DFT results

Task: estimate the rVV10 result for Cu4Si in I4/m (remark: doubtful: it includes the strain energy of another functional's geometry).
Answer: ΔHf 0.02 eV atom⁻¹

Task: estimate the DFT (r2SCAN) result for Hf2CoIn in P4/mmm (spin-polarized, FM) (remark: doubtful: it includes the strain energy of another functional's geometry).
Answer: ΔHf -0.26 eV atom⁻¹

Q: What does DFT (r2SCAN) give for MnFe2PdCo2 in P4mm?
A: The ΔHf is -0.22 eV atom⁻¹.

Task: estimate the PET-OMat-S (machine-learned potential) result for MnFe4Pd4Ni in P4mm.
Answer: ΔHf -0.06 eV atom⁻¹

Q: What does DFT (PBEsol) give for CaHfPb2O6 in P4mm?
A: The ΔHf is -2.16 eV atom⁻¹.

Q: What does DFT (PBEsol) give for Rb2CuRhF6 in Fm-3m?
A: The ΔHf is -2.02 eV atom⁻¹.

Task: estimate the PET-OMat-S (machine-learned potential) result for ZrRh8 in I4/mmm.
Answer: ΔHf -0.25 eV atom⁻¹

Q: What does PET-OMat-S (machine-learned potential) give for Fe3PtNi4 in Pmmm?
A: The ΔHf is -0.07 eV atom⁻¹.

Task: estimate the MS1 result for TiNiAl4 in F222 (remark: doubtful: it includes the strain energy of another functional's geometry).
Answer: ΔHf -0.26 eV atom⁻¹

Task: estimate the SevenNet-l3i5 (machine-learned potential) result for ordered Sn0.2Ge0.8S0.4Te0.6 in Cm.
Answer: ΔHf -0.17 eV atom⁻¹

Task: estimate the DFT (r2SCAN) result for Zn2Hg2SSe3 in P-421m.
Answer: ΔHf -0.53 eV atom⁻¹

Q: What does DFT (r2SCAN) give for Sc3RuCo2Ga3 in P-62m (remark: doubtful)?
A: The ΔHf is -0.51 eV atom⁻¹.